Crystal	System	Method	Remark	Result
NiCl₂ + HI → NiClI + HCl protolysis transition state in the gas phase	on the triplet potential energy surface	ωB97X-D3(BJ)	-	bond-forming H···Cl distance 1.64 angstrom; Mayer's bond order for the nascent hydrogen-chlorine bond 0.37
prereaction complex for gas-phase formation of Zr(CH₃O)₂Cl₂ and HCl from Zr(CH₃O)Cl₃ and CH₃OH by protonolysis	multiplicity: singlet	ωB97X-D3(BJ)	-	separation of the hydrogen and chlorine atoms between which the reaction forms a bond 2.66 angstrom; Mayer bond order of the new H–Cl bond made by the reaction 0.00
product-side complex in the gas-phase protolytic ligand exchange CrO₂Cl₂ + N₂H₄ → CrO₂(NH₂NH)Cl + HCl	multiplicity: singlet	ωB97X-D3(BJ)	spin-contaminated	separation of the hydrogen and chlorine atoms between which the reaction forms a bond 1.30 angstrom; Mayer bond order of the new H–Cl bond made by the reaction 0.91
BCl₂OCH₃ + CH₃OH → BCl(OCH₃)₂ + HCl protolysis transition state in the gas phase	reaction path with spin multiplicity 1	ωB97X-D3(BJ)	-	bond-forming H···Cl distance 1.68 angstrom; Mayer's bond order for the nascent hydrogen-chlorine bond 0.42
prereaction complex for gas-phase formation of Mo(CH₃CH₂O)Cl₄ and HCl from MoCl₅ and CH₃CH₂OH by protonolysis	2S+1 = 2	ωB97X-D3(BJ)	-	separation of the hydrogen and chlorine atoms between which the reaction forms a bond 2.51 angstrom; Mayer bond order of the new H–Cl bond made by the reaction 0.02
prereaction complex for gas-phase formation of Nb(OH)₃Cl₂ and HCl from Nb(OH)₂Cl₃ and H₂O by protonolysis	multiplicity: singlet	ωB97X-D3(BJ)	-	separation of the hydrogen and chlorine atoms between which the reaction forms a bond 2.68 angstrom; Mayer bond order of the new H–Cl bond made by the reaction 0.00
the reactant complex of the gas-phase protolysis ZrCl4 + CH3CH2OH → Zr(CH3CH2O)Cl3 + HCl	singlet	ωB97X-D3(BJ)	-	separation of the hydrogen and chlorine atoms between which the reaction forms a bond 2.66 angstrom; Mayer bond order of the new H–Cl bond made by the reaction 0.00
prereaction complex for gas-phase formation of ZrClF₃ and HCl from ZrCl₂F₂ and HF by protonolysis	multiplicity: singlet	ωB97X-D3(BJ)	-	separation of the hydrogen and chlorine atoms between which the reaction forms a bond 2.33 angstrom; Mayer bond order of the new H–Cl bond made by the reaction 0.06
TiCl₄ + CH₃CH₂OH → Ti(CH₃CH₂O)Cl₃ + HCl protolysis transition state in the gas phase	reaction path with spin multiplicity 1	ωB97X-D3(BJ)	-	bond-forming H···Cl distance 1.48 angstrom; Mayer's bond order for the nascent hydrogen-chlorine bond 0.60
gas-phase conversion of SnH₃Cl to SnH₄ via protonolysis by H₂ with release of HCl	-	ωB97X-D3(BJ)	-	r_H–Cl (new bond in product 2) 1.28 angstrom; Mayer bond order between the newly bonded H and Cl atoms in the second product 0.99
gas-phase addition Mo((CH3)3CN)2(N(CH3)2)2 + HCl → Mo((CH3)3CNH)((CH3)3CN)(N(CH3)2)2Cl	-	ωB97X-D3(BJ)	-	H···Cl distance for the cleaved bond in the product 2.36 angstrom; Mayer's bond order for the ruptured hydrogen-chlorine bond in the reaction product 0.00; distance between the newly bonded Mo and Cl atoms in the product 2.53 angstrom; Mayer bond order of the product's new molybdenum–chlorine bond 0.87; distance between the newly bonded H and N atoms in the product 1.01 angstrom; Mayer bond order of the product's new hydrogen–nitrogen bond 0.92
prereaction complex for gas-phase formation of HfCl₂F₂ and HCl from HfCl₃F and HF by protonolysis	multiplicity: singlet	ωB97X-D3(BJ)	-	separation of the hydrogen and chlorine atoms between which the reaction forms a bond 2.30 angstrom; Mayer bond order of the new H–Cl bond made by the reaction 0.07